DFT results

* B2Ir5Mg3 (P4/mbm): r2SCAN meta-GGA nearest neighbours (Ir–B) 2.14 Å, nearest neighbours (Mg–Ir) 2.63 Å, nearest neighbours (Mg–B) 2.64 Å
* Al4Cu3GaSr2 (P-4m2): r2SCAN meta-GGA nearest neighbours (Cu–Al) 2.53 Å, nearest neighbours (Ga–Al) 2.58 Å, nearest neighbours (Sr–Al) 3.27 Å
* MnPtGa (P-62m): r2SCAN meta-GGA nearest neighbours (Pt–Ga) 2.58 Å, nearest neighbours (Mn–Pt) 2.72 Å
* CsGaS4Sn (P2_1/m): r2SCAN+rVV10 nearest neighbours (Ga–S) 2.29 Å, nearest neighbours (Sn–S) 2.39 Å, nearest neighbours (Cs–S) 3.49 Å
* RhRuZr4 (P4/mmm): r2SCAN meta-GGA nearest neighbours (Zr–Ru) 2.83 Å, nearest neighbours (Zr–Rh) 2.84 Å
* C13H16N2O6S (P1): r2SCAN+rVV10 nearest neighbours (C–N) 1.46 Å
* Ag2MnS4Sr (I-42m): r2SCAN meta-GGA nearest neighbours (Mn–S) 2.29 Å, nearest neighbours (Ag–S) 2.53 Å, nearest neighbours (Sr–S) 3.15 Å
* C20H22F4I2N4O2 (P-1): r2SCAN+rVV10 nearest neighbours (C–I) 2.19 Å
* C5H5BF4KNO (Pbcm): r2SCAN+rVV10 nearest neighbours (O–H) 0.98 Å, nearest neighbours (C–H) 1.08 Å, nearest neighbours (C–N) 1.34 Å, nearest neighbours (C–F) 1.35 Å, nearest neighbours (C–C) 1.38 Å, nearest neighbours (B–F) 1.40 Å
* C10H10Br8N2Sn (P-1): r2SCAN+rVV10 nearest neighbours (N–H) 1.03 Å, nearest neighbours (H–C) 1.08 Å, nearest neighbours (N–C) 1.34 Å, nearest neighbours (C–Br) 1.87 Å, nearest neighbours (H–Br) 2.37 Å, nearest neighbours (Sn–Br) 2.61 Å
* Ti2Sb (P4/nmm): r2SCAN meta-GGA nearest neighbours (Ti–Sb) 2.80 Å, nearest neighbours (Ti–Ti) 2.80 Å
* Ca7NbSi4O17F (Pc): r2SCAN meta-GGA nearest neighbours (Si–O) 1.60 Å, nearest neighbours (Nb–O) 1.87 Å, nearest neighbours (Ca–O) 2.25 Å, nearest neighbours (Ca–F) 2.31 Å
* Cr2Na2S6Sb (C2/m): r2SCAN meta-GGA nearest neighbours (Cr–S) 2.41 Å, nearest neighbours (Sb–S) 2.60 Å, nearest neighbours (Na–S) 2.83 Å
* Al3CuPd2Sc3 (P-62m): r2SCAN meta-GGA nearest neighbours (Cu–Al) 2.50 Å, nearest neighbours (Pd–Al) 2.74 Å, nearest neighbours (Sc–Pd) 2.78 Å
* Fe2Mo4N (Fd-3m): r2SCAN meta-GGA nearest neighbours (Mo–N) 2.13 Å, nearest neighbours (Mo–Fe) 2.45 Å
* C16H12Mn3N2O16 (P-1): r2SCAN+rVV10 nearest neighbours (H–O) 0.98 Å, nearest neighbours (H–C) 1.08 Å, nearest neighbours (C–O) 1.25 Å, nearest neighbours (N–C) 1.33 Å, nearest neighbours (C–C) 1.39 Å, nearest neighbours (Mn–O) 2.10 Å
* Ti2RhCu3 (Fddd): r2SCAN meta-GGA nearest neighbours (Cu–Cu) 2.54 Å, nearest neighbours (Ti–Rh) 2.59 Å
* Ca3Pd4Al2 (C2/m): r2SCAN meta-GGA nearest neighbours (Pd–Al) 2.50 Å, nearest neighbours (Ca–Pd) 2.95 Å
* GdLaO2Os2P2 (P4mm): r2SCAN meta-GGA nearest neighbours (Gd–O) 2.28 Å, nearest neighbours (Os–P) 2.33 Å, nearest neighbours (La–O) 2.37 Å
* Ba4CuIrZn2 (P-6m2): r2SCAN+rVV10 nearest neighbours (Cu–Zn) 2.57 Å, nearest neighbours (Ir–Zn) 2.57 Å, nearest neighbours (Ba–Ir) 3.30 Å, nearest neighbours (Ba–Zn) 3.30 Å
* CsCaCrF6 (Imma): r2SCAN+U nearest neighbours (Cr–F) 1.90 Å, nearest neighbours (Ca–F) 2.21 Å, nearest neighbours (Cs–F) 3.10 Å
* BaCeMnN4 (P2_1/m): r2SCAN meta-GGA nearest neighbours (Mn–N) 1.68 Å, nearest neighbours (Ce–N) 2.38 Å, nearest neighbours (Ba–N) 2.84 Å
* As2Hf2O9 (C2/m): r2SCAN meta-GGA nearest neighbours (As–O) 1.65 Å, nearest neighbours (Hf–O) 2.00 Å
* FeO4P (Pc): r2SCAN+U nearest neighbours (P–O) 1.52 Å, nearest neighbours (Fe–O) 1.85 Å